At the evGW0@PBEsol level, 2H-MoTe2 in P63/mmc shows a calculated band gap of 0.99 eV. In the lab, it shows a band gap of 1.0 eV (single crystal, resistivity versus temperature).

At the HSE03+SOC level, ordered WGe$_{0.5}$Si$_{1.5}$ in No. 5 shows a calculated band gap of 0.00 eV.

At the DFT-r2SCAN level, Mg$_{4}$NiGa in No. 97 shows a calculated band gap of 0.00 eV.

According to DFT-HSE06, CsNbS2 in P-6m2 has a calculated band gap of 0.56 eV.

At the PBEsol+DMFT level, ordered SrPdMnSi$_{1.5}$Ge$_{0.5}$ in No. 5 shows a calculated band gap of 0.00 eV.

According to DFT-HSE06, Zr$_{2}$TiAu in No. 123 has a calculated band gap of 0.00 eV.

According to rVV10, YClBr$_{2}$ in No. 12 (ε$_{biax}$ = +2.25% in the (001) plane) has a calculated band gap of 3.65 eV.

According to OFR2, CsCl-type PdAl has a calculated band gap of 0.00 eV.

At the DFT-HSE06 level, LiMgIrSn in No. 216 shows a calculated band gap of 0.00 eV.

According to GLLB-SC, zinc-blende BeS in No. 216 (ε$_{biax}$ = -2% in the (110) plane) has a calculated band gap of 4.60 eV. Measurements on unstrained BeS (F-43m) find a band gap of 5.5 eV.

According to DFT-HSE06, RbNa$_{2}$Sc$_{3}$Se$_{6}$ in No. 8 has a calculated band gap of 2.34 eV.

According to PBEsol0+SOC, ordered Cd$_{0.5}$Zn$_{0.5}$Se$_{0.5}$Te$_{0.5}$ in No. 156 has a calculated band gap of 1.26 eV.

According to HSE12s+SOC, Hf2S in P63/mmc (-2.4% biaxial strain in the (10-10) plane) has a calculated band gap of 0.00 eV.

At the AM05 level, tetragonal AuNi2MgN in P4/mmm shows a calculated band gap of 0.00 eV.

According to HSE06+D3(BJ), TiSn$_{3}$Se$_{8}$ in No. 10 (ε = +3.6% along [100], all other strain components zero) has a calculated band gap of 0.00 eV.

At the rVV10+SOC level, ordered Lu$_{3}$Al$_{0.5}$Ga$_{0.5}$N in No. 225 shows a calculated band gap of 0.00 eV.